{"compound": "Ag2 Al2 Cd3 Hg1 S8", "space_group": "No. 6", "method": "r2SCAN", "hole eff. mass (directional harmonic avg.) [m_0]": 0.477, "energy relative to the composition-weighted average of AgCd₂AlS₄ and AgHg₂AlS₄ in their Ama2 forms [meV per atom]": -2.135}
{"compound": "Fe1 Nb8", "space_group": "No. 69", "system": "(001) face, 13.6-Å-thick slab", "method": "MACE-MPA-0 (machine-learned potential)", "surface energy [J/m^2]": 2.18}
{"compound": "CaBi2F8", "system": "(100) film, about 8 Å thick (on the ordered crystal's own axes), with Br for the outermost F", "method": "PBEsol", "computed band gap E_g [eV]": 0.00}
{"compound": "Ag1 In5", "space_group": "No. 123", "method": "LDA", "DOS within ~0.2 eV of E_F [states/eV per atom]": 0.393}
{"compound": "Se1 Sr3 Te2", "space_group": "No. 164", "system": "neutral Se vacancy, relative to the pure elements, supercell of 24 atoms", "method": "MACE-MPA-0 (machine-learned potential)", "formation enthalpy [eV]": 4.65}
{"compound": "C15 TaCr₂", "system": "Mo at the Ta position, 1 of 8 replaced", "method": "MS-B86bl", "ΔE_sub [eV]": 0.70}
{"compound": "In4 S1 Se3", "system": "two-dimensional crystal", "method": "PBEsol", "remark": "doubtful", "E_vac − E_VBM [eV]": 6.06}
{"compound": "As1 P5", "space_group": "No. 8", "system": "two-dimensional crystal, 2-layer slab", "method": "HSE06+D3", "computed band gap E_g [eV]": 1.28}